Compound	Symmetry	Theory	Remark	Formation energy per atom [eV atom⁻¹]
CaNi2Si	P6_3/mmc, #194	r2SCAN-L	-	-0.53
Ca6PtAg	Amm2, #38	HSE	-	-0.38
Zr4Cd	I4/mmm, #139	GGA-PBEsol	-	-0.08
V2S3Se	Pm	rVV10	-	-0.90
BeSiB	F-43m, #216	vdW-DF2	-	0.58
YRhCuSi2	I-4m2, #119	DFT-LDA	-	-0.86
Ga5As2Sb3	Imm2	r²SCAN	-	-0.30
CaMgIn2	Fm-3m	SevenNet-l3i5 (machine-learned potential)	-	-0.32
ordered ZnSe0.4Te0.6	R3m, #160	MS1	-	-0.51
CaAg3Ge	P4mm, #99	PET-OMat-S (machine-learned potential)	-	-0.21
FeCdSn2SbAs3	Cm, #8	r2SCAN+rVV10	not the ground state; doubtful: it includes the strain energy of another functional's geometry	-0.01
Nb5WSn2	P-4m2, #115	HSE	doubtful: it includes the strain energy of another functional's geometry	-0.20
Pd5ZnAs	P4/mmm, #123	AM05	-	-0.42
Mn2GaBi3	P-4m2, #115	MS1	doubtful: it includes the strain energy of another functional's geometry	0.12
ZrPd8	I4/mmm	HSE	-	-0.55
BeAlSiP3	Cc, #9	r²SCAN	-	-0.52
Au2CuSn	P4/mmm, #123	PET-OMat-S (machine-learned potential)	-	-0.01
BiSbSe3	Pmn2_1, #31	HSE06+D3(BJ)	-	-0.34
MgCdZnTe3	P6_3mc, #186	GGA-PBEsol	-	-0.51
Be2CdHgTe4	I-4, #82	PET-OMat-S+D3(BJ) (machine-learned potential)	-	-0.26
KLiPdF6	P312, #149	HSE	doubtful: it includes the strain energy of another functional's geometry	-2.19
TiTaCu2	P-6m2, #187	GGA-PBEsol	-	0.19
Sc8LiMg3	Cm, #8	GGA-PBEsol	-	0.01
TiPd3Au2	Cmmm, #65	HSE	-	-0.52
Mg4NiGa	I422, #97	r²SCAN	-	-0.16
ZnCdGe2P3As	P1, #1	MACE-MPA-0 (machine-learned potential)	-	-0.14
Ca2ThTe3S	Amm2, #38	GGA-PBEsol	-	-1.56
Ca4MgAg	P4/mmm, #123	r²SCAN	-	-0.12
SrBeSbH	P3m1, #156	HSE	-	-0.70
MgPt2In	Fm-3m, #225	GGA-PBEsol	-	-0.64
WRu2Ir	Ama2, #40	MACE-MPA-0 (machine-learned potential)	-	-0.22
BaPt3B2	P6/mmm, #191	HSE	doubtful: it includes the strain energy of another functional's geometry	-0.46